DFT results

| Formula | Space group | System | Method | Remark | Result |
|---|---|---|---|---|---|
| fluorite-type CoSi2 | Fm-3m | - | r²SCAN | not checked against measurements | squared Drude plasma energy 43.0 eV² |
| Al7BN8 | Cm | Ta on B's site, an ordered alloy | DD-RSH-CAM | - | no-phonon line energy for hole trapping by the defect in charge state +1 3.49 eV; E_rel (h⁺ capture at q = +1) 0.90 eV; average vibrational quantum for hole capture by a center of charge +1 85 meV; HR factor S, lower limit (h⁺ capture, charge state +1) 10.5; crossing-point barrier for nonradiative multiphonon hole capture by the center in charge state +1 1.87 eV; PL peak position for radiative hole capture by the +1 charge state 2.59 eV |
| zirconium orthosilicate | #141 | Sc-for-Zr substitution (Sc_Zr) | r2SCAN with HSE06 band edges + a polaron self-interaction correction | a charge may not be stable; this method missed its lab check on levels | no-phonon line energy for electron trapping by the defect in charge state 0 5.56 eV; reorganisation energy λ for electron capture by a centre of charge 0 1.06 eV; mean phonon energy Eph for capture of an electron by the 0 charge state 76 meV; S (Huang–Rhys, lower bound) for e⁻ capture at q = 0 14.0; configuration-coordinate crossing-point barrier for electron capture by the 0 charge state 4.76 eV; 300 K emission peak width (FWHM) for capture of a CBM electron by the 0 charge state 0.71 eV |
| gallium(III) nitride | - | Ga vacancy next to a Mg-for-Ga substitution (V_Ga–Mg_Ga), charge state -1, total spin 3/2, approximate point group C1 | PBEsol on HSE06 geometries | - | spin population summed over all Ga atoms 0.02 electrons; spin population summed over all Mg atoms 0.00 electrons; spin population summed over all N atoms 2.98 electrons |
| gas-phase reaction Rh(EtCp)(C2H4)2 → Rh(C2H4)2 + EtCp | - | - | ωB97M(2)//PBE0-D3(BJ) | not checked against measurements; far from the other functionals | bond dissociation enthalpy at 298 K 385.4 kJ mol⁻¹ |
| elementary step MoOBr₃* + * → MoBr₃* + O* on tetragonal MoSi₂(112) with Si termination | - | - | harmonic transition-state theory on rev-vdW-DF2 | this method missed its lab check on barriers; the saddle has no imaginary mode on a rigid slab; the saddle is mainly another motion than the bond's breaking; further bonds break past the saddle | base-10 logarithm of the forward reaction rate constant in s⁻¹ at 200 °C 10.8; base-10 logarithm of the forward reaction rate constant in s⁻¹ at 300 °C 11.1; base-10 logarithm of the forward reaction rate constant in s⁻¹ at 400 °C 11.3; 300 °C reverse rate constant per site at unit coverages, log10(k/s⁻¹) 4.2 |
| NO adsorbed on hydroxylated α-Al₂O₃(0001) with 15.3 × 10¹⁴ bridging OH per cm² | - | adsorbed without dissociation, 0.73/nm² | r2SCAN+rVV10 | - | adsorbate net charge from Bader analysis -0.07 e; vacuum level shift upon adsorption 0.13 eV; adsorbate magnetic moment, Hirshfeld spin analysis, magnitude 0.97 Bohr magnetons |
| TiN(111) with 1 ML O on the next N sites, H on 1/3 of the O, and adsorbed Mo(CO)₆ | - | adsorbed without dissociation, 1.08/nm² | RPA@PBEsol//r2SCAN+rVV10 | not checked against measurements; an idealized termination | adsorption energy E_ads (negative = exothermic) -0.41 eV |